[RPA@r²SCAN] CsCl-type AlPd: formation energy from the elements = -0.89 eV per atom [expt.: AlPd (phase not stated): formation enthalpy = -39 kcal/mol (298 K)]
[PET-OMat-S (machine-learned potential)] Al2As2B2NP in P1: formation energy from the elements = -0.28 eV per atom
[rMS-RPBEl] CuIn2Ni in P4/mmm: formation energy from the elements = -0.01 eV per atom
[r2SCAN] Ni6SbSi in P4/mmm: formation energy from the elements = -0.25 eV per atom
[r²SCAN+D3(BJ)-ATM] Ca3Nb2O8 in C2/m: formation energy from the elements = -3.14 eV per atom
[LDA] GaInMnTe4 in I-4 (remark: not the ground state; doubtful: it includes the strain energy of another functional's geometry): formation energy from the elements = -0.11 eV per atom
[PBEsol] Au3Ca4CuGa2 in Cm: formation energy from the elements = -0.60 eV per atom
[PBEsol] ZrSc3Au4 in I4mm: formation energy from the elements = -0.61 eV per atom
[PBEsol] Sc2SiSe in R-3m: formation energy from the elements = -1.22 eV per atom
[r2SCAN] MoPt2Zn in P4/mmm: formation energy from the elements = -0.47 eV per atom
[SOGGA] YNi2Zn3 in P6/mmm: formation energy from the elements = -0.40 eV per atom
[rev-vdW-DF2] In4Pt3 in R-3m (remark: doubtful: it includes the strain energy of another functional's geometry): formation energy from the elements = -0.36 eV per atom
[optB86b-vdW] Ga2O in P6_3mc (remark: doubtful: it includes the strain energy of another functional's geometry): formation energy from the elements = -0.85 eV per atom [expt.: Ga2O (phase not stated): formation enthalpy = -85 kcal/mol (298 K)]
[PET-OMAD-S (machine-learned potential)] CuPtS2 in Pmna: formation energy from the elements = -0.32 eV per atom
[PBEsol] BaInLa2N in P4/mmm: formation energy from the elements = -0.72 eV per atom
[PET-MAD-S 1.6 (machine-learned potential)] Al7N3P2Sb2 in R3m: formation energy from the elements = -0.53 eV per atom
[HSE06] GePtZr in P-6m2 (remark: doubtful: it includes the strain energy of another functional's geometry): formation energy from the elements = -1.09 eV per atom
[MACE-MPA-0 (machine-learned potential)] AlAs7In3Ti3 in R3m: formation energy from the elements = -0.25 eV per atom
[AM05] Al4AuInY in P4/mmm (remark: doubtful: it includes the strain energy of another functional's geometry): formation energy from the elements = -0.31 eV per atom
[r2SCAN] Ga4N3P in Cm: formation energy from the elements = -0.41 eV per atom
[r2SCAN] Co3NbSi4 in R3: formation energy from the elements = -0.24 eV per atom
[HSE06] CaCuF4 in P2_1/c: formation energy from the elements = -2.95 eV per atom
[r²SCAN+D3(BJ)-ATM] Al3As3Ga2NP in Cm: formation energy from the elements = -0.51 eV per atom
[HSE06] Ba5SrS2Se4 in C2/m: formation energy from the elements = -2.28 eV per atom
[LDA] ZrAsSe in Immm: formation energy from the elements = -1.23 eV per atom
[OFR2] Sr4BiAs in Cmcm: formation energy from the elements = -0.88 eV per atom
[PET-OMAD-S (machine-learned potential)] AsCd2I in I-42d: formation energy from the elements = -0.29 eV per atom
[r2SCAN] quaternary Heusler CoCrFeGa: formation energy from the elements = 0.13 eV per atom
[r2SCAN] MnO4W in Cmmm: formation energy from the elements = -2.19 eV per atom [expt.: MnO4W (monoclinic, P2/c): formation enthalpy = -1305 kJ/mol (298 K)]
[PBEsol] AlAsGa3P3 in Amm2: formation energy from the elements = -0.41 eV per atom
[SCAN+rVV10] O8SiSn3 in Immm (remark: doubtful: it includes the strain energy of another functional's geometry): formation energy from the elements = -2.11 eV per atom
[PBEsol+D3] Ga2GeTe in I-42d: formation energy from the elements = -0.17 eV per atom